First-principles data

formula  space group  system  lab value  method  result
tetragonal CsAuI₃ perovskite  -  -  -  r2SCAN+rVV10  density ρ 5.83 g/cm^3; energy relative to competing phases -46 meV/atom; crystal binding energy relative to isolated atoms 2.61 eV/atom
V5Pd  F-43m  -  -  DFT (PBE)  density ρ 7.12 g/cm^3; energy relative to competing phases 166 meV/atom; crystal binding energy relative to isolated atoms 5.03 eV/atom; DOS at the Fermi level 1.11 per eV per atom
orthorhombic F6 Pb1 Th1  Pmc2₁, orthorhombic  -  -  r2SCAN+rVV10  density ρ 8.41 g/cm^3; energy relative to competing phases 23 meV/atom; crystal binding energy relative to isolated atoms 5.63 eV/atom
hexagonal Al3 Ta4  P6/mmm, hexagonal  -  -  r2SCAN meta-GGA  density ρ 11.54 g/cm^3; crystal binding energy relative to isolated atoms 6.34 eV/atom; DOS at the Fermi level 0.68 per eV per atom
MgNi(CN)2  R-3m  -  -  r2SCAN meta-GGA  density ρ 3.18 g/cm^3; energy relative to competing phases 358 meV/atom; crystal binding energy relative to isolated atoms 5.34 eV/atom; DOS at the Fermi level 0.13 per eV per atom
orthorhombic Al1 O6 Ti2 Tl1  Cmcm, orthorhombic  -  -  r2SCAN+rVV10  density ρ 5.29 g/cm^3; energy relative to competing phases 23 meV/atom; crystal binding energy relative to isolated atoms 6.28 eV/atom
triclinic F4 Mn1 O2 Ti1  P1, triclinic  -  -  r2SCAN+U  density ρ 3.74 g/cm^3; energy relative to competing phases 88 meV/atom
B2 iron monoaluminide  -  non-spin-polarized  FeAl (Pm-3m): density = 5.56 g/cm³  r2SCAN meta-GGA  density ρ 5.99 g/cm^3; crystal binding energy relative to isolated atoms 4.20 eV/atom; DOS at the Fermi level 1.362 per eV per atom
tetragonal Ca2 Co1 Mn2 Si3  P4/nmm, tetragonal  -  -  r2SCAN meta-GGA  density ρ 3.89 g/cm^3; energy relative to competing phases 26 meV/atom; crystal binding energy relative to isolated atoms 4.17 eV/atom; DOS at the Fermi level 0.31 per eV per atom
FeGa2O4  I41/amd  -  -  r2SCAN+U+rVV10  density ρ 5.86 g/cm^3; energy relative to competing phases -25 meV/atom
monoclinic Fe1 K1 O5 S1  Cc, monoclinic  -  -  r2SCAN meta-GGA  density ρ 3.00 g/cm^3; crystal binding energy relative to isolated atoms 4.55 eV/atom
tetragonal Ba1 Cr1 O2  P4/mmm, tetragonal  -  -  r2SCAN+U  density ρ 5.90 g/cm^3